| crystal | system | theory | remark | result |
|---|---|---|---|---|
| initially bare Cu(110), after adsorbing 2.8 H per nm² | reaction 1/2 H2(g) → H(surface), 0.72 nm² cell | r²SCAN+rVV10 | this method missed its lab check | mean reaction energy between zero coverage and this coverage -0.31 eV; average reaction energy from 1.4 per nm² to this coverage -0.31 eV |
| partially Cl-substituted Si(111):H (one H per top Si atom, 2.6 H nm⁻² exchanged for Cl) | reaction H(surface) + 1/2 Cl2(g) → Cl(surface) + 1/2 H2(g), A = 1.15 nm² per surface cell | rev-vdW-DF2//r²SCAN+rVV10 | r2SCAN+rVV10 missed its lab check on metals | mean reaction energy between zero coverage and this coverage -1.74 eV |